DFT results

GGA-PBE predicts that AlFe2Co3 (P-3m1) (remark: doubtful: it includes the strain energy of another functional's geometry) has a ΔE$_{mix}$ vs. Pm$\bar{3}$m FeCo and Pm$\bar{3}$m AlCo of -8.810 meV/atom.